Q: What does r²SCAN+rVV10+SOC give for S in P3$_{1}$21, trigonal (at 1.5 GPa)?
A: The lowest ω$_{opt}$(Γ) (< 0 if imaginary) is 154.1 cm-1.

Task: estimate the SevenNet-l3i5 (machine-learned potential) result for K$_{2}$TaBiO$_{6}$ in Amm2, orthorhombic.
Answer: lowest ω$_{opt}$(Γ) (< 0 if imaginary) 76.84 cm-1

Task: estimate the MACE-MPA-0 (machine-learned potential) result for ε-Ti$_{2}$N (under uniaxial strain of -3% in the [100] direction).
Answer: lowest ω$_{opt}$(Γ) (< 0 if imaginary) 99.98 cm-1

Task: estimate the LDA result for InAlPSb in Pmm2 (-2% uniaxial strain along [001]).
Answer: lowest ω$_{opt}$(Γ) (< 0 if imaginary) 64.26 cm-1

Task: estimate the GFN1-xTB (tight binding) result for Ga6AlSb2As5 in Cm.
Answer: lowest ω$_{opt}$(Γ) (< 0 if imaginary) 27.10 cm-1

Q: What does PBEsol give for TlCu3HfSe4 in P-43m?
A: The lowest ω$_{opt}$(Γ) (< 0 if imaginary) is 53.67 cm-1.

Q: What does PBE give for rock-salt LiF (under uniaxial strain of +1% in the [001] direction)?
A: The lowest ω$_{opt}$(Γ) (< 0 if imaginary) is 249.4 cm-1, the direction-averaged optical dielectric constant is 2.049, the directionally averaged long-wavelength refractive index is 1.431 and the birefringence (n$_{e}$ − n$_{o}$) is 0.002.
Measurements on unstrained LiF (Fm-3m) find an electronic permittivity of 1.93 (290 K) and a refractive index of 1.36 (at 3500 nm).

Q: What does PET-OMat-S (machine-learned potential) give for NiSi$_{2}$ in Fm$\bar{3}$m, cubic?
A: The lowest ω$_{opt}$(Γ) (< 0 if imaginary) is 293.0 cm-1.

Q: What does SevenNet-0 (machine-learned potential) give for MnPtPdNi$_{5}$ in Pmmm, orthorhombic?
A: The lowest ω$_{opt}$(Γ) (< 0 if imaginary) is 70.83 cm-1.

Task: estimate the Stillinger-Weber (force field) result for Hg7Se2Te5 in R3m.
Answer: lowest ω$_{opt}$(Γ) (< 0 if imaginary) 16.44 cm-1

Task: estimate the PET-MAD-S 1.6 (machine-learned potential) result for Au$_{2}$I$_{3}$ in R$\bar{3}$c, rhombohedral.
Answer: lowest ω$_{opt}$(Γ) (< 0 if imaginary) -62.86 cm-1

Q: What does WC give for ZrSiO$_{4}$ in Cmmm, orthorhombic?
A: The lowest ω$_{opt}$(Γ) (< 0 if imaginary) is 119.3 cm-1.

Task: estimate the SevenNet-l3i5 (machine-learned potential) result for Cd4GeSiO8 in P3m1.
Answer: lowest ω$_{opt}$(Γ) (< 0 if imaginary) 27.41 cm-1

Q: What does MACE-MPA-0 (machine-learned potential) give for MnPtPd$_{2}$Co$_{4}$ in Pmmm, orthorhombic?
A: The lowest ω$_{opt}$(Γ) (< 0 if imaginary) is 92.73 cm-1.

Task: estimate the PET-OMat-S (machine-learned potential) result for Cu$_{3}$Co in P4/mmm, tetragonal.
Answer: lowest ω$_{opt}$(Γ) (< 0 if imaginary) -67.58 cm-1

Q: What does MACE-MPA-0 (machine-learned potential) give for GaAlPSb in R3m, rhombohedral (+2% (0001) biaxial strain)?
A: The lowest ω$_{opt}$(Γ) (< 0 if imaginary) is 69.04 cm-1.

Q: What does PW91 give for hexagonal InN (+1% (11$\bar{2}$0) biaxial strain, out-of-plane dimension fixed)?
A: The lowest ω$_{opt}$(Γ) (< 0 if imaginary) is 79.56 cm-1.

Q: What does AM05 give for CaIn$_{2}$Te$_{4}$ in I$\bar{4}$, tetragonal?
A: The lowest ω$_{opt}$(Γ) (< 0 if imaginary) is 50.04 cm-1.

Task: estimate the PET-OMat-S+D3(BJ) (machine-learned potential) result for SiSe$_{2}$ in I$\bar{4}$2d, tetragonal.
Answer: lowest ω$_{opt}$(Γ) (< 0 if imaginary) 70.62 cm-1

Task: estimate the PBE result for B$_{3}$P$_{2}$Sb in P3m1, trigonal.
Answer: lowest ω$_{opt}$(Γ) (< 0 if imaginary) 124.7 cm-1

Task: estimate the SevenNet-l3i5+D3(BJ) (machine-learned potential) result for Cu2InGaO4 in P-6m2 (-0.75% uniaxial strain along [0001]).
Answer: lowest ω$_{opt}$(Γ) (< 0 if imaginary) 25.76 cm-1

Task: estimate the MACE-MPA-0 (machine-learned potential) result for ordered AlP$_{0.5}$As$_{0.5}$ in R3m, rhombohedral (in the unit cell of Ga$_{2}$PAs).
Answer: lowest ω$_{opt}$(Γ) (< 0 if imaginary) 97.26 cm-1

Task: estimate the optB88-vdW result for ReSTe in R3m, rhombohedral.
Answer: lowest ω$_{opt}$(Γ) (< 0 if imaginary) 76.91 cm-1

Q: What does PET-OMAD-S (machine-learned potential) give for InAl2BP4 in P3m1?
A: The lowest ω$_{opt}$(Γ) (< 0 if imaginary) is 49.34 cm-1.

Q: What does PBE give for Cd2SbBr in R-3m?
A: The lowest ω$_{opt}$(Γ) (< 0 if imaginary) is 25.73 cm-1.

Q: What does SevenNet-0 (machine-learned potential) give for LiBeAs in P4/nmm, tetragonal (+1.5% (110) biaxial strain)?
A: The lowest ω$_{opt}$(Γ) (< 0 if imaginary) is 70.76 cm-1.

Task: estimate the PET-OMAD-S+D3(BJ) (machine-learned potential) result for ordered Sn$_{0.2}$Si$_{0.8}$C in R3m, rhombohedral.
Answer: lowest ω$_{opt}$(Γ) (< 0 if imaginary) 96.47 cm-1

Task: estimate the SevenNet-0 (machine-learned potential) result for TiSe$_{2}$O$_{6}$ in P2$_{1}$/c, monoclinic (-3% (100) biaxial strain).
Answer: lowest ω$_{opt}$(Γ) (< 0 if imaginary) 38.21 cm-1

Q: What does PET-OMAD-S (machine-learned potential) give for Sc$_{3}$GaSi in Pm$\bar{3}$m, cubic?
A: The lowest ω$_{opt}$(Γ) (< 0 if imaginary) is 19.54 cm-1.

Q: What does PET-OMAD-S (machine-learned potential) give for BaCaTi$_{2}$O$_{6}$ in Fm$\bar{3}$m, cubic (+1% (110) biaxial strain)?
A: The lowest ω$_{opt}$(Γ) (< 0 if imaginary) is -176.2 cm-1.

Q: What does PET-OMAD-S (machine-learned potential) give for ordered Si$_{0.5}$Ge$_{0.5}$ in P3m1, trigonal (ε = +2% along [0001], all other strain components zero)?
A: The lowest ω$_{opt}$(Γ) (< 0 if imaginary) is 60.89 cm-1.

Q: What does MACE-MPA-0+D3(BJ) (machine-learned potential) give for YTiAl$_{2}$O$_{6}$ in I$\bar{4}$2m, tetragonal?
A: The lowest ω$_{opt}$(Γ) (< 0 if imaginary) is -271.5 cm-1.